First-principles data

Compound  System  Method  Remark  C 1s BE shift vs. C bonded to 3 H and N in TDMAZ vapor [eV]
α-cristobalite SiO2(101) surface with 4.9 single silanol groups per nm²  C atom (in C4H14N3Zr; bonded to 3 H and N; one of 4 alike) of the adsorbed product of the step O-Zr(NMe2)3* + NH3 → O-Zr(NH2)(NMe2)2* + HNMe2 (earlier: Zr(NMe2)4 binds at O-H and loses NMe2 as HNMe2), coverage 0.61 per nm²  PBEsol ΔSCF on r2SCAN+rVV10 geometries  not checked against measurements; the product may have lower forms  -0.22